- MoTe2 with Zr impurities at 10^16.48 cm⁻³, grown at 800 °C under conditions corresponding to 0.35 on a scale from anion-poor (0) to anion-rich (1): HSE06 defect energies in mass action (remark: in holes, at the solubility limit) log10 of the maximum achievable doping in cm⁻³ 18.49
- 10^20 cm⁻³ Ga-doped Si–35 at.% Ge grown at a temperature of 400 °C: our DFT code (r2SCAN) (remark: in holes, at the solubility limit) log10 of the maximum achievable doping in cm⁻³ 19.60
- WS2, doped with 10^20 cm⁻³ Nb, grown at 1100 °C with anion share 0.9: VASP (PBEsol with hybrid band edges) (remark: in holes, at the solubility limit) log10 of the maximum achievable doping in cm⁻³ 20.57
- ZnTe with 5% CdTe, doped with 10^19.75 cm⁻³ P, grown at 1000 °C with anion share 0.2: HSE (33% exact exchange) defect energies in mass action (remark: in holes, at the solubility limit) log10 of the maximum achievable doping in cm⁻³ 19.62
- ZnTe with As impurities at 10^19.25 cm⁻³, grown at 1000 °C under conditions corresponding to 0.35 on a scale from anion-poor (0) to anion-rich (1): HSE (33% exact exchange) defect energies in mass action (remark: in holes, at the solubility limit) log10 of the maximum achievable doping in cm⁻³ 19.60
- sample of MoS2 with 10^19.2 P and 10^16.6 O dopant atoms per cubic centimeter that was grown at 1100 °C (anion share 0.55, hydrogen pressure 10^−4 bar) before annealing at 600 °C: HSE06 defect energies with mass action (remark: hydrogen from H2 or its compound with the anion, whichever gives it the lower chemical potential; in holes, at the solubility limit) log10 of the maximum achievable doping in cm⁻³ 17.40
- GaAs, doped with 10^19.15 cm⁻³ Zn, grown at 800 °C with anion share 0.7: VASP (PBEsol with hybrid band edges) (remark: in holes, at the solubility limit) log10 of the maximum achievable doping in cm⁻³ 20.08
- MoS2 with Nb impurities at 10^19 cm⁻³, grown at 480 °C under conditions corresponding to 0 on a scale from anion-poor (0) to anion-rich (1): our DFT code (r2SCAN) (remark: in holes, at the solubility limit) log10 of the maximum achievable doping in cm⁻³ 18.90
- Ge:Ga,Sn grown at 900 °C with [Ga] = 10^20 cm⁻³ and [Sn] = 10^20.3 cm⁻³: VASP (PBEsol with hybrid band edges) (remark: in holes, at the solubility limit) log10 of the maximum achievable doping in cm⁻³ 20.67
- 10^18.5 cm⁻³ Ga-doped germanium grown at a temperature of 700 °C: VASP (PBEsol) (remark: in holes, at the solubility limit) log10 of the maximum achievable doping in cm⁻³ 20.83
- germanium–silicon with 35% silicon content, doped with gallium to 10^20.12 atoms/cm³ and tin to 10^20 atoms/cm³ and grown at 550 °C in a hydrogen ambient of 10^0 bar: our DFT code (r2SCAN) (remark: in holes, at the solubility limit) log10 of the maximum achievable doping in cm⁻³ 20.47
- SnS with Na impurities at 10^18.46 cm⁻³, grown at 340 °C under conditions corresponding to 1 on a scale from anion-poor (0) to anion-rich (1): our DFT code (r2SCAN) (remark: in holes, at the solubility limit) log10 of the maximum achievable doping in cm⁻³ 20.19